Ir1 Pr2 Pt3 in R-3m by r²SCAN (remark: 4f moments left out) => net moment 0.00 μB per atom
Al4 Fe3 Zn1 in Im-3m by PBEsol => net moment 0.00 μB per atom
Ca2 In1 Ru1 in Fm-3m by r²SCAN => net moment 0.00 μB per atom
Cu15 K13 Te14 in P3 by HSE06+D3 => net moment 0.00 μB per atom